First-principles data

1. amorphous Si3N4 with 4.3 NH2 and 4.3 NH per nm², reaction N-H* + butanal → N-(butanal·H)*, 1.16 nm² cell, gas at 10 Pa: transition-state theory on ωB97M-V//r2SCAN+rVV10 (remark: r2SCAN+rVV10 missed its lab check on sticking probabilities; its edge-sharing tetrahedra may be unusually reactive; one patch of a glass that a learned potential made; the slab has a lower form; with estimated vibrations) log10 of the surface reaction rate constant relative to the adsorbed state, k in s⁻¹, T = 250 °C 2.2
2. interstitial H in a-InGaZnO₄ cooled at a rate of 3 K ps⁻¹, charge 0, H coordinated by Zn at 1.68 Å and Ga at 2.11 Å, nearest-neighbour O of H at 2.34 Å: r2SCAN meta-GGA (remark: a learned potential made the glass) net charge on H by Bader partitioning -0.19 e